First-principles data

| crystal | system | method | remark | ¹¹⁵In quadrupolar coupling constant C_Q [MHz] |
|---|---|---|---|---|
| InGaZnO₄ quenched into the amorphous state at 270 K ps⁻¹ | In atom (bonded to 6 O at 2.14 to 2.30 Å), defect-free, melt-quenched sample 7 | r2SCAN with semicore states | such values missed their lab check, which had only other elements; a learned potential made the glass | -157 |